{"formula": "rhombohedral Tl2MgTe4", "sg": "R-3m", "xc": "optB86b-vdW", "volume [Å³/atom]": 35.4}